DFT results

## GdScO2 (space group R-3m), at 12 GPa
DFT (PBEsol) results
lowest optical phonon frequency at Γ (imaginary shown as negative): 124.1 cm-1

## zinc-blende Si₀.₅Ge₀.₅, +3.6% uniaxial strain along [001]
GFN1-xTB (tight binding) results
lowest optical phonon frequency at Γ (imaginary shown as negative): 322.6 cm-1

## CoIrSi₄Ta₂Zr₂ (space group #21)
DFT (r2SCAN) results
lowest optical phonon frequency at Γ (imaginary shown as negative): 52.17 cm-1

## CoMn₅ (space group #189)
MACE-MPA-0 (machine-learned potential) results
lowest optical phonon frequency at Γ (imaginary shown as negative): 106.9 cm-1